{"formula": "Ga on As's site near the interface of Al2O3 on cation-terminated In0.5Ga0.5As(001)", "case": "8.0 Å into the In0.5Ga0.5As from interface 1, the upper cation-terminated (001) face of In0.5Ga0.5As against Al2O3, at a site bonded to 2 Ga + 2 In", "xc": "HSE06", "remark": "one site in one model; one charge is only metastable; this method missed its lab check", "transition level above valence band of In0.5Ga0.5As (+2/+1) [eV]": -0.34, "transition level below conduction band of In0.5Ga0.5As (+2/+1) [eV]": 0.86, "transition level above valence band of amorphous Al2O3 (+2/+1) [eV]": 2.07, "transition level below conduction band of amorphous Al2O3 (+2/+1) [eV]": 3.37, "transition level above valence band of In0.5Ga0.5As (+1/0) [eV]": -0.09, "transition level below conduction band of In0.5Ga0.5As (+1/0) [eV]": 0.61}